* ordered VAl0.5Ga0.5O3 in R3: AM05 (remark: doubtful: it includes the strain energy of another functional's geometry) VAlO3–VGaO3 mixing energy (R-3 endmembers as reference) 2.771 meV per atom